According to DFT (LDA), an α-In2Se3-type monolayer of AlInTe3 (Te-Al-Te-In-Te from the bottom) (fixed-lattice uniform reversal, polar form with bottom tetrahedral metal) (remark: not checked against measurements; the gap closes away from the polar form, so it's sensitive to the k-mesh) has a switching barrier (from the polar form) of 36.12 meV per 5-atom cell and a switching barrier (back from the reversed form) of 101.79 meV per 5-atom cell.